Ag4TeO5 (space group P-1) was studied in SevenNet-0 (machine-learned potential), where its ΔHf equals -0.48 eV per atom. Within PET-OMAD-S (machine-learned potential), GaAlNSb (space group R3m, no. 160) (remark: doubtful: it includes the strain energy of another functional's geometry) is found to have a ΔHf of -0.12 eV per atom. V2TaMoO8 (space group Cmmm, no. 65) was studied in MS2 (remark: doubtful: it includes the strain energy of another functional's geometry), where its ΔHf equals -2.55 eV per atom. YAgOS (space group R3m, no. 160) was studied in DFT-r2SCAN (remark: doubtful: it includes the strain energy of another functional's geometry), where its ΔHf equals -1.95 eV per atom. Within DFT-PBE, TaWC2 (space group P4/mmm, no. 123) is found to have a ΔHf of -0.21 eV per atom. LiNb4O5F (space group P4/mmm, no. 123) was studied in DFT-PBEsol, where its ΔHf equals -2.34 eV per atom. GaSbSe2Te (space group R3m, no. 160) was studied in DFT (LDA), where its ΔHf equals -0.23 eV per atom. An atomically thin sheet of Si4Ge2As3P3 was studied in PET-OMAD-S+D3(BJ) (machine-learned potential), where its ΔHf equals 0.07 eV per atom.